DFT results

HfZrTi4 [P3m1] was studied in r²SCAN, where its E_f equals 0.02 eV atom⁻¹.
Within r²SCAN, LiNi2AlO6 [C2/m] is found to have an E_f of -1.73 eV atom⁻¹.
MgAlSiN3 [Cc] was studied in HSE06, where its E_f equals -1.34 eV atom⁻¹.
Ti2N2S [P6_3/mmc] was studied in r²SCAN, where its E_f equals -1.61 eV atom⁻¹.
ZrVGe [I4/mmm] was studied in r²SCAN, where its E_f equals -0.76 eV atom⁻¹.
Within r²SCAN, ScCr6Ge6 [Amm2] is found to have an E_f of -0.17 eV atom⁻¹.
Within r²SCAN, NaLi2In3Sn3 [Imm2] is found to have an E_f of -0.28 eV atom⁻¹.
Within r²SCAN, RbAgCl2 [Pa-3] is found to have an E_f of -1.39 eV atom⁻¹.